compound & space group & system & theory & S at carrier concentration 1e+18 cm⁻³ and T = 900 K [μV/K] & S at carrier concentration 1e+19 cm⁻³ and T = 900 K [μV/K] & S at carrier concentration 1e+20 cm⁻³ and T = 900 K [μV/K] & S at carrier concentration 1e+21 cm⁻³ and T = 900 K [μV/K] \\
\hline
Ca₂HfS₄ & #65 & free holes & HSE06 with spin–orbit coupling & 732 & 534 & 343 & 177 \\